one Br atom on free-standing monolayer h-BN with a four-atom hole (one N and its three neighbours) whose 6 rim atoms each carry one H, at the point of landing
functional: rev-vdW-DF2 on r²SCAN+rVV10 geometries
total spin magnetic moment: 1 μB

O vacancy in the interface region of SiO2 on Si(001), model 3, distance to interface 1 = 4.2 Å, in a-SiO2, Si coordination number 2
functional: DFT-HSE06
remark: one site in one model
M_tot (spin) for charge state +1: 1 μB
R_min(Si-Si) across the vacancy (charge +1): 4.51 Å
peak single-atom spin from Hirshfeld population analysis, on Si, in the +1 charge state: 0.67 μB

S on As's site with added H near the interface of Al2O3 on As-terminated In0.5Ga0.5As(001), in the In0.5Ga0.5As, 4.0 Å away from interface 1 with Al2O3, top (001) face, arsenic termination
functional: DFT-HSE06
remark: one site in one model
M_tot (spin) for charge state +1: 1 μB
peak single-atom spin from Hirshfeld population analysis, on Ga, in the +1 charge state: 0.26 μB

As-for-Si substitution in the near-interface region of SiO2 on polar-oriented 4H-SiC, 2.5 Å into the amorphous SiO2 from interface 2, the C face, (000-1), of 4H-SiC against SiO2, at a site bonded to 1 C + 3 O
functional: DFT-HSE06
remark: one site in one model
M_tot (spin) for charge state -1: 0.00 μB
As–O bond length, the shortest bond of the As atom, in charge state -1: 1.746 Å
partial charge of the arsenic atom from intrinsic atomic orbitals, charge state -1: 1.33 e